Relaxed structures from a DFT study of Mo((CH3)3CN)2(N(CH3)2)2 adsorbed on Si-terminated tetragonal MoSi2(112) precovered with 4.8 CH3 per nm²

They can include metastable forms and reference structures, such as a clean host or a free molecule. Learned potentials proposed many of the starting structures, and made any amorphous part.

A slab (C20H54Mo33N4Si80), relaxed in rev-vdW-DF2 with the first 64 atoms held:
191
Lattice="12.8556 0 0 -0.0108 12.8556 0 0 0 32.5" pbc="T T F"
Si 0.033 0.033 6
Si 6.461 0.033 6
Si 3.244 3.247 6
Si 9.672 3.247 6
Si 0.028 6.461 6
Si 6.456 6.461 6
Si 3.239 9.675 6
Si 9.667 9.675 6
Si 4.03 0.817 6.673
Si 10.458 0.817 6.673
Si 0.814 4.031 6.673
Si 7.242 4.031 6.673
Si 4.025 7.245 6.673
Si 10.453 7.245 6.673
Si 0.808 10.459 6.673
Si 7.236 10.459 6.673
Mo 1.63 1.631 7.321
Mo 8.058 1.631 7.321
Mo 4.841 4.845 7.321
Mo 11.269 4.845 7.321
Mo 1.624 8.059 7.321
Mo 8.052 8.059 7.321
Mo 4.836 11.273 7.321
Mo 11.263 11.273 7.321
Si 5.657 2.445 7.968
Si 12.085 2.445 7.968
Si 2.44 5.659 7.968
Si 8.868 5.659 7.968
Si 5.652 8.873 7.968
Si 12.079 8.873 7.968
Si 2.435 12.087 7.968
Si 8.863 12.087 7.968
Si 0.015 0.015 8.641
Si 6.443 0.015 8.641
Si 3.226 3.229 8.641
Si 9.654 3.229 8.641
Si 0.01 6.443 8.641
Si 6.438 6.443 8.641
Si 3.221 9.657 8.641
Si 9.649 9.657 8.641
Mo 4.042 0.829 9.289
Mo 10.47 0.829 9.289
Mo 0.826 4.043 9.289
Mo 7.253 4.043 9.289
Mo 4.037 7.257 9.289
Mo 10.465 7.257 9.289
Mo 0.82 10.471 9.289
Mo 7.248 10.471 9.289
Si 1.642 1.643 9.937
Si 8.069 1.643 9.937
Si 4.853 4.857 9.937
Si 11.281 4.857 9.937
Si 1.636 8.071 9.937
Si 8.064 8.071 9.937
Si 4.847 11.285 9.937
Si 11.275 11.285 9.937
Si 5.639 2.427 10.609
Si 12.066 2.427 10.609
Si 2.422 5.641 10.609
Si 8.85 5.641 10.609
Si 5.633 8.855 10.609
Si 12.061 8.855 10.609
Si 2.417 12.069 10.609
Si 8.845 12.069 10.609
Mo 6.435 6.44 11.25
Mo 3.219 9.653 11.247
Mo 9.646 9.654 11.25
Mo 0.012 0.012 11.256
Mo 6.439 0.012 11.251
Mo 3.222 3.225 11.251
Mo 9.651 3.228 11.252
Mo 0.007 6.439 11.251
Si 4.023 0.81 11.874
Si 10.452 0.811 11.875
Si 0.807 4.025 11.875
Si 7.237 4.024 11.873
Si 4.019 7.239 11.873
Si 10.448 7.237 11.875
Si 0.801 10.455 11.872
Si 7.23 10.453 11.874
Si 1.632 1.633 12.77
Si 8.064 1.638 12.773
Si 11.275 4.85 12.77
Si 4.848 4.851 12.764
Si 1.632 8.065 12.765
Si 8.058 8.065 12.757
Si 4.841 11.279 12.76
Si 11.268 11.278 12.771
Mo 5.626 2.417 13.124
Mo 12.055 2.417 13.129
Mo 2.414 5.631 13.128
Mo 8.838 5.634 13.132
Mo 5.625 8.845 13.127
Mo 12.053 8.844 13.122
Mo 2.409 12.055 13.128
Mo 8.833 12.059 13.123
Si 6.47 0.043 13.841
Si 3.254 3.254 13.838
Si 9.677 3.265 13.844
Si 0.038 6.47 13.84
Si 6.464 6.476 13.837
Si 3.262 9.679 13.832
Si 9.677 9.687 13.836
Si 0.044 0.035 13.853
Si 3.992 0.768 14.487
Si 10.403 0.787 14.481
Si 0.783 3.979 14.484
Si 7.162 4.017 14.477
Si 3.99 7.192 14.486
Si 10.4 7.223 14.487
Si 0.82 10.361 14.474
Si 7.197 10.416 14.486
C 3.964 0.761 16.394
C 10.302 0.786 16.379
C 0.771 3.969 16.39
C 7.075 3.995 16.377
C 3.979 7.182 16.393
C 10.428 7.25 16.393
C 0.847 10.26 16.373
C 7.206 10.413 16.392
H 2.946 0.996 16.744
H 9.297 1.128 16.678
H 7.379 3.002 16.746
H 6.03 4.165 16.686
H 12.634 4.292 16.743
H 1.102 9.228 16.666
H 11.05 1.443 16.846
H 4.671 1.491 16.816
H 0.942 2.942 16.754
H 1.537 4.637 16.81
H 7.718 4.762 16.832
H 4.241 6.174 16.752
H 10.794 6.28 16.764
H 2.966 7.418 16.755
H 9.405 7.399 16.779
H 4.691 7.91 16.81
H 11.08 8.05 16.775
H 7.439 9.399 16.757
H 12.701 10.484 16.767
H 6.206 10.687 16.768
H 1.575 10.954 16.818
H 7.947 11.121 16.793
H 4.214 12.609 16.758
H 10.423 12.617 16.761
H 0.019 0.123 17.749
H 10.644 3.638 17.866
H 11.213 11.09 18.238
H 7.629 0.583 18.252
H 9.661 5.037 18.391
H 9.065 3.371 18.642
C 9.96 4.008 18.645
C 0.128 0.258 18.845
H 6.022 0.824 18.995
H 0.308 1.321 19.047
C 7.105 0.956 19.145
H 7.315 2.031 19.249
H 1.016 12.542 19.154
H 12.638 4.398 19.289
C 11.485 11.26 19.301
H 7.78 11.144 19.361
H 12.355 10.612 19.524
N 11.792 12.655 19.555
H 11.701 5.85 19.738
H 10.64 10.928 19.919
C 10.63 3.969 20.026
C 11.921 4.807 20.015
H 6.175 11.387 20.104
C 7.256 11.551 20.238
C 7.573 0.196 20.396
N 10.973 2.603 20.353
N 8.996 0.353 20.566
Mo 10.664 0.906 20.736
H 9.408 5.562 20.885
H 12.392 4.8 21.008
H 8.733 3.918 21.094
C 9.66 4.51 21.091
H 7.585 10.997 21.129
H 5.771 0.631 21.55
C 6.861 0.752 21.642
H 7.089 1.821 21.765
H 10.114 4.446 22.09
H 7.198 0.222 22.545
N 11.135 0.677 22.642
H 12.518 2.266 22.662
H 9.773 11.954 22.984
C 12.118 1.495 23.332
C 10.536 12.534 23.517
H 0.108 0.881 23.699
H 11.303 11.832 23.897
H 11.667 1.994 24.213
H 10.073 0.156 24.398

A slab (C20H54Mo33N4Si80), relaxed in rev-vdW-DF2 with the first 64 atoms held:
191
Lattice="12.8556 0 0 -0.0108 12.8556 0 0 0 32.5" pbc="T T F"
Si 0.033 0.033 6
Si 6.461 0.033 6
Si 3.244 3.247 6
Si 9.672 3.247 6
Si 0.028 6.461 6
Si 6.456 6.461 6
Si 3.239 9.675 6
Si 9.667 9.675 6
Si 4.03 0.817 6.673
Si 10.458 0.817 6.673
Si 0.814 4.031 6.673
Si 7.242 4.031 6.673
Si 4.025 7.245 6.673
Si 10.453 7.245 6.673
Si 0.808 10.459 6.673
Si 7.236 10.459 6.673
Mo 1.63 1.631 7.321
Mo 8.058 1.631 7.321
Mo 4.841 4.845 7.321
Mo 11.269 4.845 7.321
Mo 1.624 8.059 7.321
Mo 8.052 8.059 7.321
Mo 4.836 11.273 7.321
Mo 11.263 11.273 7.321
Si 5.657 2.445 7.968
Si 12.085 2.445 7.968
Si 2.44 5.659 7.968
Si 8.868 5.659 7.968
Si 5.652 8.873 7.968
Si 12.079 8.873 7.968
Si 2.435 12.087 7.968
Si 8.863 12.087 7.968
Si 0.015 0.015 8.641
Si 6.443 0.015 8.641
Si 3.226 3.229 8.641
Si 9.654 3.229 8.641
Si 0.01 6.443 8.641
Si 6.438 6.443 8.641
Si 3.221 9.657 8.641
Si 9.649 9.657 8.641
Mo 4.042 0.829 9.289
Mo 10.47 0.829 9.289
Mo 0.826 4.043 9.289
Mo 7.253 4.043 9.289
Mo 4.037 7.257 9.289
Mo 10.465 7.257 9.289
Mo 0.82 10.471 9.289
Mo 7.248 10.471 9.289
Si 1.642 1.643 9.937
Si 8.069 1.643 9.937
Si 4.853 4.857 9.937
Si 11.281 4.857 9.937
Si 1.636 8.071 9.937
Si 8.064 8.071 9.937
Si 4.847 11.285 9.937
Si 11.275 11.285 9.937
Si 5.639 2.427 10.609
Si 12.066 2.427 10.609
Si 2.422 5.641 10.609
Si 8.85 5.641 10.609
Si 5.633 8.855 10.609
Si 12.061 8.855 10.609
Si 2.417 12.069 10.609
Si 8.845 12.069 10.609
Mo 0.011 0.012 11.25
Mo 6.44 0.012 11.251
Mo 3.223 3.226 11.251
Mo 9.651 3.226 11.25
Mo 0.007 6.441 11.25
Mo 6.434 6.44 11.251
Mo 3.217 9.654 11.252
Mo 9.645 9.654 11.254
Si 4.024 0.811 11.874
Si 10.452 0.811 11.874
Si 0.808 4.025 11.873
Si 7.235 4.024 11.873
Si 4.018 7.239 11.874
Si 10.446 7.24 11.873
Si 0.803 10.452 11.875
Si 7.231 10.452 11.875
Si 1.635 1.637 12.765
Si 8.062 1.637 12.764
Si 4.845 4.85 12.765
Si 11.274 4.852 12.765
Si 1.629 8.066 12.768
Si 8.057 8.064 12.77
Si 4.841 11.278 12.767
Si 11.267 11.278 12.766
Mo 5.629 2.417 13.127
Mo 12.056 2.418 13.126
Mo 2.412 5.631 13.126
Mo 8.839 5.629 13.124
Mo 5.623 8.845 13.126
Mo 12.05 8.845 13.129
Mo 2.406 12.059 13.127
Mo 8.834 12.06 13.129
Si 0.04 0.049 13.838
Si 6.47 0.044 13.839
Si 3.253 3.257 13.841
Si 9.68 3.258 13.839
Si 0.04 6.472 13.839
Si 6.464 6.471 13.839
Si 3.245 9.688 13.843
Si 9.675 9.683 13.848
Si 3.989 0.774 14.483
Si 10.407 0.788 14.482
Si 0.768 3.994 14.482
Si 7.196 3.991 14.485
Si 3.979 7.208 14.482
Si 10.422 7.183 14.477
Si 0.739 10.444 14.486
Si 7.183 10.424 14.486
C 3.975 0.759 16.388
C 10.419 0.774 16.387
C 0.753 3.981 16.387
C 7.185 3.973 16.391
C 10.407 7.119 16.379
C 3.959 7.18 16.387
C 0.744 10.44 16.39
C 7.133 10.414 16.391
H 2.962 1.003 16.746
H 0.948 2.957 16.741
H 7.442 2.962 16.746
H 10.603 6.085 16.706
H 4.229 6.17 16.738
H 2.94 7.4 16.741
H 1.027 9.437 16.747
H 6.105 10.635 16.724
H 4.213 12.603 16.748
H 10.731 12.635 16.737
H 9.398 0.953 16.762
H 4.692 1.479 16.809
H 11.098 1.535 16.8
H 6.172 4.212 16.752
H 12.612 4.281 16.75
H 1.509 4.662 16.805
H 7.899 4.696 16.812
H 9.411 7.41 16.75
H 11.164 7.786 16.814
H 4.658 7.912 16.818
H 7.399 9.409 16.759
H 12.59 10.66 16.777
H 1.454 11.177 16.796
H 7.822 11.152 16.827
H 10.129 10.194 17.823
H 0.488 7.701 18.067
H 0.585 0.259 18.181
H 1.423 1.756 18.696
H 1.343 6.305 18.783
H 2.403 9.255 18.767
H 10.711 8.853 18.857
C 10.112 9.77 18.852
H 9.772 12.441 18.93
C 0.742 0.954 19.021
C 0.642 7.127 18.993
H 2.537 11.716 19.029
H 9.058 9.505 19.071
H 12.627 1.402 19.282
H 12.531 6.693 19.292
H 3.4 0.345 19.538
H 3.276 7.861 19.467
C 2.535 8.648 19.675
N 10.625 10.711 19.825
C 9.829 11.925 19.908
C 2.67 12.43 19.855
C 1.196 8.032 20.108
C 1.333 0.209 20.232
H 8.794 11.693 20.228
N 0.225 9.064 20.379
H 2.926 9.3 20.469
H 10.26 12.626 20.636
H 3.088 11.888 20.715
N 0.385 12.056 20.653
Mo 12.3 10.574 20.863
H 2.222 1.997 21.11
H 2.123 6.397 21.224
C 1.527 1.194 21.399
C 1.394 7.205 21.392
H 0.566 1.648 21.682
H 0.441 6.757 21.71
H 1.762 7.848 22.204
H 1.939 0.674 22.276
H 11.17 8.5 22.578
N 11.884 10.475 22.791
H 12.56 12.387 23.343
C 11.361 9.245 23.362
C 12.16 11.477 23.803
H 10.409 9.432 23.895
H 12.072 8.805 24.09
H 11.238 11.741 24.359
H 0.038 11.104 24.546

A slab (C20H54Mo33N4Si80), relaxed in rev-vdW-DF2 with the first 64 atoms held:
191
Lattice="12.8556 0 0 -0.0108 12.8556 0 0 0 32.5" pbc="T T F"
Si 0.033 0.033 6
Si 6.461 0.033 6
Si 3.244 3.247 6
Si 9.672 3.247 6
Si 0.028 6.461 6
Si 6.456 6.461 6
Si 3.239 9.675 6
Si 9.667 9.675 6
Si 4.03 0.817 6.672
Si 10.458 0.817 6.672
Si 0.814 4.031 6.672
Si 7.242 4.031 6.672
Si 4.025 7.245 6.672
Si 10.453 7.245 6.672
Si 0.808 10.459 6.672
Si 7.236 10.459 6.672
Mo 1.63 1.631 7.321
Mo 8.058 1.631 7.321
Mo 4.841 4.845 7.321
Mo 11.269 4.845 7.321
Mo 1.624 8.059 7.321
Mo 8.052 8.059 7.321
Mo 4.836 11.273 7.321
Mo 11.263 11.273 7.321
Si 5.657 2.445 7.968
Si 12.085 2.445 7.968
Si 2.44 5.659 7.968
Si 8.868 5.659 7.968
Si 5.652 8.873 7.968
Si 12.079 8.873 7.968
Si 2.435 12.087 7.968
Si 8.863 12.087 7.968
Si 0.015 0.015 8.641
Si 6.443 0.015 8.641
Si 3.226 3.229 8.641
Si 9.654 3.229 8.641
Si 0.01 6.443 8.641
Si 6.438 6.443 8.641
Si 3.221 9.657 8.641
Si 9.649 9.657 8.641
Mo 4.042 0.829 9.289
Mo 10.47 0.829 9.289
Mo 0.826 4.043 9.289
Mo 7.253 4.043 9.289
Mo 4.037 7.257 9.289
Mo 10.465 7.257 9.289
Mo 0.82 10.471 9.289
Mo 7.248 10.471 9.289
Si 1.642 1.643 9.937
Si 8.069 1.643 9.937
Si 4.853 4.857 9.937
Si 11.281 4.857 9.937
Si 1.636 8.071 9.937
Si 8.064 8.071 9.937
Si 4.847 11.285 9.937
Si 11.275 11.285 9.937
Si 5.639 2.427 10.609
Si 12.066 2.427 10.609
Si 2.422 5.641 10.609
Si 8.85 5.641 10.609
Si 5.633 8.855 10.609
Si 12.061 8.855 10.609
Si 2.417 12.069 10.609
Si 8.845 12.069 10.609
Mo 6.451 0.024 11.234
Mo -0.001 6.44 11.234
Mo 6.449 6.447 11.204
Mo 3.226 9.654 11.244
Mo 9.641 9.666 11.232
Mo 0.003 0.037 11.272
Mo 3.223 3.208 11.329
Mo 9.677 3.236 11.271
Si 4.022 0.836 11.938
Si 10.462 0.812 11.895
Si 0.8 4.018 11.899
Si 7.283 4.016 11.859
Si 4.048 7.227 11.893
Si 10.44 7.253 11.869
Si 0.795 10.449 11.866
Si 7.237 10.445 11.861
Si 1.584 1.57 12.624
Si 4.77 4.91 12.637
Si 11.252 4.884 12.729
Si 8.007 8.024 12.657
Si 1.639 8.082 12.747
Si 4.861 11.216 12.656
Si 8.09 1.683 12.783
Si 11.284 11.309 12.773
Mo 2.378 5.638 13.128
Mo 5.622 8.814 13.135
Mo 12.034 8.873 13.102
Mo 2.419 12.007 13.109
Mo 8.843 12.046 13.142
Mo 5.629 2.379 13.206
Mo 8.836 5.669 13.175
Mo 12.039 2.424 13.308
Si 6.555 12.83 13.735
Si 12.827 6.588 13.775
Si 3.247 9.691 13.827
Si 9.652 9.697 13.765
Si 0.11 0.062 13.89
Si 3.262 3.36 13.896
Si 9.627 3.367 13.88
Si 6.692 4.559 14.11
Si 4.351 0.069 14.499
Si 10.139 1.003 14.521
Si 0.472 4.312 14.478
Si 6.638 6.876 14.512
Si 3.793 7.33 14.497
Si 10.23 7.42 14.517
Si 7.25 10.273 14.474
Si 0.665 10.495 14.459
H 2.74 1.321 15.294
H 5.8 2.344 15.304
C 2.739 2.408 15.464
C 6.202 3.383 15.544
H 1.727 2.612 15.825
H 7.765 0.194 16.051
H 7.092 3.174 16.147
H 11.428 5.652 16.109
H 5.419 3.86 16.153
H 9.788 11.407 16.229
N 10.292 1.2 16.304
H 3.464 2.662 16.251
H 0.086 6.603 16.28
C 0.801 10.248 16.346
H 8.988 3.536 16.397
N 0.31 4.486 16.357
C 6.909 6.859 16.422
C 3.664 7.454 16.409
C 10.327 7.858 16.405
C 7.121 10.169 16.375
C 4.594 12.665 16.386
Mo 11.766 2.467 16.49
H 1.157 9.221 16.528
H 5.548 12.153 16.549
H 2.369 5.051 16.561
C 12.391 5.703 16.625
H 11.346 8.209 16.629
H 9.649 8.702 16.596
H 6.072 9.959 16.634
H 7.955 7.081 16.666
H 2.594 7.504 16.669
H 7.726 9.322 16.726
H 6.683 5.855 16.816
H 4.164 8.354 16.797
H 12.663 10.345 16.809
H 1.504 10.952 16.815
H 3.793 12.032 16.794
H 4.63 0.757 16.945
H 4.088 6.567 16.904
H 6.268 7.58 16.943
H 7.455 11.063 16.904
C 8.034 0.559 17.053
H 7.736 1.612 17.13
H 10.069 7.044 17.098
C 1.557 4.602 17.158
H 9.188 5.104 17.192
C 9.993 11.816 17.23
C 9.534 0.421 17.322
C 9.306 4.013 17.332
H 2.213 0.403 17.358
H 11.076 11.769 17.4
H 1.883 3.63 17.531
N 10.678 3.671 17.636
N 12.831 1.739 17.673
H 12.216 5.828 17.702
H 7.458 0 17.807
H 1.371 5.254 18.026
H 9.491 11.189 17.983
H 2.705 1.9 18.181
H 8.622 3.71 18.154
H 0.165 11.938 18.248
C 2.189 0.941 18.311
C 9.755 0.943 18.753
C 0.738 1.127 18.757
H 9.185 1.863 18.933
H 10.806 1.148 18.961
C 11.044 4.153 18.952
H 2.741 0.355 19.062
H 12.126 4.112 19.106
H 10.705 5.197 19.096
C 0.175 12.593 19.125
H 9.391 0.185 19.465
H 12.022 12.639 19.548
H 10.554 3.546 19.741
H 1.094 3.03 19.784
H 0.839 12.143 19.878
C 0.691 2.031 20.003
H 12.523 2.132 20.386
H 1.312 1.578 20.791

A slab (C20H54Mo33N4Si80), relaxed in rev-vdW-DF2 with the first 64 atoms held:
191
Lattice="12.8556 0 0 -0.0108 12.8556 0 0 0 32.5" pbc="T T F"
Si 0.033 0.033 6
Si 6.461 0.033 6
Si 3.244 3.247 6
Si 9.672 3.247 6
Si 0.028 6.461 6
Si 6.456 6.461 6
Si 3.239 9.675 6
Si 9.667 9.675 6
Si 4.03 0.817 6.673
Si 10.458 0.817 6.673
Si 0.814 4.031 6.673
Si 7.242 4.031 6.673
Si 4.025 7.245 6.673
Si 10.453 7.245 6.673
Si 0.808 10.459 6.673
Si 7.236 10.459 6.673
Mo 1.63 1.631 7.321
Mo 8.058 1.631 7.321
Mo 4.841 4.845 7.321
Mo 11.269 4.845 7.321
Mo 1.624 8.059 7.321
Mo 8.052 8.059 7.321
Mo 4.836 11.273 7.321
Mo 11.263 11.273 7.321
Si 5.657 2.445 7.968
Si 12.085 2.445 7.968
Si 2.44 5.659 7.968
Si 8.868 5.659 7.968
Si 5.652 8.873 7.968
Si 12.079 8.873 7.968
Si 2.435 12.087 7.968
Si 8.863 12.087 7.968
Si 0.015 0.015 8.641
Si 6.443 0.015 8.641
Si 3.226 3.229 8.641
Si 9.654 3.229 8.641
Si 0.01 6.443 8.641
Si 6.438 6.443 8.641
Si 3.221 9.657 8.641
Si 9.649 9.657 8.641
Mo 4.042 0.829 9.289
Mo 10.47 0.829 9.289
Mo 0.826 4.043 9.289
Mo 7.253 4.043 9.289
Mo 4.037 7.257 9.289
Mo 10.465 7.257 9.289
Mo 0.82 10.471 9.289
Mo 7.248 10.471 9.289
Si 1.642 1.643 9.937
Si 8.069 1.643 9.937
Si 4.853 4.857 9.937
Si 11.281 4.857 9.937
Si 1.636 8.071 9.937
Si 8.064 8.071 9.937
Si 4.847 11.285 9.937
Si 11.275 11.285 9.937
Si 5.639 2.427 10.609
Si 12.066 2.427 10.609
Si 2.422 5.641 10.609
Si 8.85 5.641 10.609
Si 5.633 8.855 10.609
Si 12.061 8.855 10.609
Si 2.417 12.069 10.609
Si 8.845 12.069 10.609
Mo 9.65 3.227 11.25
Mo 6.435 6.44 11.25
Mo 3.219 9.653 11.247
Mo 0.011 0.011 11.256
Mo 6.439 0.012 11.253
Mo 3.222 3.225 11.251
Mo 0.007 6.439 11.251
Mo 9.646 9.654 11.251
Si 4.024 0.81 11.874
Si 10.452 0.81 11.876
Si 0.807 4.024 11.873
Si 7.237 4.024 11.873
Si 4.019 7.239 11.873
Si 10.447 7.238 11.874
Si 0.8 10.455 11.873
Si 7.23 10.454 11.875
Si 1.632 1.633 12.771
Si 8.063 1.637 12.772
Si 4.847 4.85 12.764
Si 11.275 4.851 12.768
Si 1.632 8.065 12.765
Si 8.058 8.065 12.759
Si 4.841 11.28 12.762
Si 11.268 11.277 12.77
Mo 5.627 2.418 13.127
Mo 12.054 2.418 13.127
Mo 2.413 5.631 13.128
Mo 8.839 5.633 13.129
Mo 5.625 8.844 13.127
Mo 12.053 8.842 13.124
Mo 2.408 12.055 13.127
Mo 8.833 12.059 13.126
Si 6.468 0.043 13.845
Si 3.251 3.257 13.839
Si 9.677 3.267 13.838
Si 0.037 6.471 13.84
Si 6.465 6.475 13.837
Si 3.263 9.679 13.832
Si 9.679 9.685 13.838
Si 0.041 0.035 13.854
Si 3.978 0.779 14.483
Si 10.393 0.799 14.484
Si 0.769 3.989 14.481
Si 7.171 4.013 14.48
Si 3.992 7.191 14.486
Si 10.406 7.213 14.487
Si 0.821 10.36 14.475
Si 7.203 10.41 14.487
C 3.929 0.775 16.389
C 10.298 0.84 16.383
C 0.732 3.967 16.386
C 7.138 4 16.382
C 3.981 7.179 16.392
C 10.415 7.211 16.394
C 0.861 10.249 16.373
C 7.209 10.386 16.394
H 2.896 0.971 16.723
H 9.301 1.205 16.677
H 0.947 2.947 16.745
H 7.438 3.003 16.743
H 6.109 4.189 16.729
H 12.574 4.237 16.724
H 4.243 6.17 16.75
H 1.129 9.218 16.656
H 7.406 9.359 16.744
H 4.599 1.535 16.815
H 11.061 1.497 16.826
H 1.457 4.668 16.825
H 7.812 4.756 16.811
H 10.716 6.214 16.754
H 2.966 7.412 16.754
H 9.398 7.414 16.767
H 4.691 7.907 16.811
H 11.107 7.965 16.798
H 12.716 10.46 16.778
H 6.218 10.689 16.771
H 1.586 10.947 16.816
H 7.974 11.061 16.807
H 4.214 12.636 16.761
H 10.405 12.681 16.793
H 12.752 12.815 17.813
H 7.52 0.298 18.119
H 10.336 3.59 18.069
H 11.011 10.988 18.072
H 5.943 0.865 18.736
H 9.736 5.128 18.761
C 12.809 0.015 18.92
C 7.028 0.866 18.923
H 7.389 1.903 18.887
C 9.858 4.05 18.948
H 8.861 3.602 19.068
H 0.186 1.049 19.205
H 12.623 3.963 19.195
C 11.177 11.091 19.166
H 0.781 12.221 19.244
H 11.976 10.373 19.442
H 7.305 11.048 19.546
N 11.546 12.449 19.522
H 10.253 10.792 19.675
H 12.022 5.514 19.844
C 12.098 4.433 20.039
C 10.699 3.814 20.212
H 5.729 11.612 20.167
C 7.338 0.242 20.292
C 6.818 11.645 20.331
N 10.855 2.397 20.438
N 8.764 0.229 20.51
Mo 10.451 0.702 20.732
H 12.699 4.283 20.948
H 5.575 1.075 21.278
H 9.886 5.524 21.299
H 7.038 11.187 21.306
C 6.669 1.068 21.406
H 7.034 2.105 21.38
C 9.995 4.437 21.43
H 8.997 3.994 21.559
H 10.576 4.25 22.345
H 6.905 0.643 22.392
N 10.868 0.36 22.633
H 12.384 1.821 22.734
H 9.37 11.749 22.901
C 11.912 1.058 23.364
C 10.178 12.235 23.461
H 12.698 0.358 23.709
H 10.878 11.451 23.811
H 11.496 1.554 24.265
H 9.744 12.713 24.362

A slab (C20H54Mo33N4Si80, net moment 0.4 μB), relaxed in rev-vdW-DF2 with the first 64 atoms held:
191
Lattice="12.8556 0 0 -0.0108 12.8556 0 0 0 32.5" pbc="T T F"
Si 0.033 0.033 6
Si 6.461 0.033 6
Si 3.244 3.247 6
Si 9.672 3.247 6
Si 0.028 6.461 6
Si 6.456 6.461 6
Si 3.239 9.675 6
Si 9.667 9.675 6
Si 4.03 0.817 6.672
Si 10.458 0.817 6.672
Si 0.814 4.031 6.672
Si 7.242 4.031 6.672
Si 4.025 7.245 6.672
Si 10.453 7.245 6.672
Si 0.808 10.459 6.672
Si 7.236 10.459 6.672
Mo 1.63 1.631 7.321
Mo 8.058 1.631 7.321
Mo 4.841 4.845 7.321
Mo 11.269 4.845 7.321
Mo 1.624 8.059 7.321
Mo 8.052 8.059 7.321
Mo 4.836 11.273 7.321
Mo 11.263 11.273 7.321
Si 5.657 2.445 7.968
Si 12.085 2.445 7.968
Si 2.44 5.659 7.968
Si 8.868 5.659 7.968
Si 5.652 8.873 7.968
Si 12.079 8.873 7.968
Si 2.435 12.087 7.968
Si 8.863 12.087 7.968
Si 0.015 0.015 8.641
Si 6.443 0.015 8.641
Si 3.226 3.229 8.641
Si 9.654 3.229 8.641
Si 0.01 6.443 8.641
Si 6.438 6.443 8.641
Si 3.221 9.657 8.641
Si 9.649 9.657 8.641
Mo 4.042 0.829 9.289
Mo 10.47 0.829 9.289
Mo 0.826 4.043 9.289
Mo 7.253 4.043 9.289
Mo 4.037 7.257 9.289
Mo 10.465 7.257 9.289
Mo 0.82 10.471 9.289
Mo 7.248 10.471 9.289
Si 1.642 1.643 9.937
Si 8.069 1.643 9.937
Si 4.853 4.857 9.937
Si 11.281 4.857 9.937
Si 1.636 8.071 9.937
Si 8.064 8.071 9.937
Si 4.847 11.285 9.937
Si 11.275 11.285 9.937
Si 5.639 2.427 10.609
Si 12.066 2.427 10.609
Si 2.422 5.641 10.609
Si 8.85 5.641 10.609
Si 5.633 8.855 10.609
Si 12.061 8.855 10.609
Si 2.417 12.069 10.609
Si 8.845 12.069 10.609
Mo 0.027 0.03 11.206
Mo 9.659 3.238 11.207
Mo 0.007 6.44 11.233
Mo 6.451 0.016 11.269
Mo 3.237 3.209 11.291
Mo 6.432 6.451 11.273
Mo 3.238 9.667 11.269
Mo 9.636 9.658 11.258
Si 10.483 0.837 11.905
Si 3.983 0.851 11.892
Si 0.788 4.027 11.871
Si 7.255 4.036 11.902
Si 4.035 7.217 11.853
Si 10.452 7.228 11.876
Si 0.797 10.463 11.869
Si 7.253 10.458 11.893
Si 4.881 11.159 12.564
Si 1.565 1.594 12.68
Si 8.121 1.675 12.684
Si 11.22 4.805 12.67
Si 8.052 8.035 12.733
Si 11.274 11.316 12.729
Si 4.866 4.871 12.78
Si 1.612 8.093 12.763
Mo 12.041 2.425 13.133
Mo 2.393 5.645 13.087
Mo 12.042 8.844 13.084
Mo 5.664 2.385 13.175
Mo 8.856 5.639 13.152
Mo 5.617 8.833 13.249
Mo 2.354 12.016 13.162
Mo 8.854 12.06 13.161
Si 3.099 3.356 13.799
Si 0.023 6.477 13.781
Si 9.703 9.629 13.814
Si 6.665 0.097 13.869
Si 6.506 6.434 13.88
Si 3.209 9.737 13.887
Si 4.368 0.036 14.199
Si 0.258 0.349 14.354
Si 9.953 3.468 14.394
Si 7.52 3.696 14.441
Si 3.719 7.392 14.358
Si 0.299 10.751 14.417
Si 10.456 0.828 14.508
Si 0.689 4.122 14.509
Si 10.495 7.19 14.509
Si 7.322 10.256 14.52
H 5.243 2.429 15.182
C 4.141 2.721 15.271
H 3.65 1.866 15.766
H 1.452 1.718 16.045
H 4.188 3.564 15.976
C 0.998 0.721 16.102
C 10.273 4.067 16.199
N 3.787 7.41 16.21
H 11.588 10.38 16.197
H 9.672 11.103 16.168
H 1.795 0.001 16.319
C 7.184 3.569 16.338
H 11.319 4.365 16.314
H 3.371 5.346 16.3
H 7.994 7.665 16.277
N 7.081 10.229 16.253
C 12.678 10.492 16.252
H 7.959 12.853 16.256
C 10.597 0.887 16.425
C 0.847 4.14 16.439
H 9.652 4.947 16.394
H 5.113 5.764 16.366
H 1.694 7.037 16.404
C 10.881 7.268 16.398
H 2.167 8.758 16.379
Mo 5.448 9.077 16.408
H 7.238 2.503 16.618
H 6.177 3.929 16.585
H 11.756 6.629 16.589
H 0.224 9.548 16.641
H 11.319 1.661 16.71
H 1.879 3.903 16.741
C 4.11 6.059 16.702
C 2.455 7.766 16.74
H 11.152 8.295 16.672
H 0.605 5.135 16.846
H 10.935 12.778 16.815
H 0.276 0.72 16.93
H 9.632 1.119 16.892
H 0.186 3.402 16.911
H 7.906 4.12 16.95
H 0.055 11.312 16.94
H 10.044 3.308 16.959
H 10.073 6.921 17.049
H 2.175 11.016 17.03
C 9.328 10.71 17.135
H 6.436 12.621 17.13
H 7.674 6.194 17.226
H 9.538 9.633 17.177
C 7.518 12.458 17.18
C 7.66 7.299 17.258
C 7.833 10.96 17.315
H 4.207 12.679 17.415
N 4.486 10.015 17.525
N 6.335 7.782 17.581
H 4.065 6.027 17.801
H 2.484 7.769 17.843
H 9.898 11.207 17.936
H 7.936 0.166 18.035
H 8.387 7.624 18.03
C 2.276 10.821 18.103
H 1.809 9.857 18.333
C 4.253 12.288 18.444
C 3.756 10.832 18.481
C 7.48 10.491 18.732
H 1.738 11.606 18.656
H 5.279 12.378 18.817
C 5.927 7.376 18.909
H 7.845 9.473 18.916
H 6.404 10.512 18.915
H 6.016 6.279 19.026
H 3.609 0.05 19.078
H 4.893 7.672 19.113
H 7.975 11.157 19.456
H 6.581 7.838 19.676
H 3.514 9.231 19.947
C 3.909 10.256 19.902
H 4.953 10.248 20.241
H 3.325 10.875 20.6
